First-principles data

In₂AsP (space group P-4m2) by r2SCAN+rVV10 => dE_g/dP 85.1 meV/GPa, calculated slope of Eg versus the natural logarithm of volume -5.56 eV, calculated derivative of the smallest direct gap with respect to ln V -5.56 eV, inverse volume compressibility 65.3 GPa
Zr₄Al₂S (space group C2/m) by r2SCAN => unscreened plasma frequency 3.46 eV, Fermi velocity vF (rms) 3.86 ×10⁵ m/s, interconnect figure of merit ρλ 16.4 ×10⁻¹⁶ Ω m², minimum unscreened plasma frequency 2.81 eV, largest intraband plasma frequency 4.41 eV, resistivity–mean free path product along the best axis 10.3 ×10⁻¹⁶ Ω m²
Ru₆AlSi₅ (space group Immm) by r2SCAN => Vzz at the Al nucleus 0.13 ×10²¹ V/m², EFG asymmetry parameter η at the Al site 0.01, size of the Al NMR quadrupolar coupling CQ 0.478 MHz, highest ν_NQR(Al) 0.143 MHz
Sr₂RhIrO₈ (space group P-1) by r2SCAN => Pugh's ductility index (B/G) 1.82, longitudinal sound velocity 4.59 km/s, transverse elastic wave velocity vt 2.59 km/s, vm 2.88 km/s, Debye temperature TD 351 K, glass limit of κ_lat 0.91 W/(m K)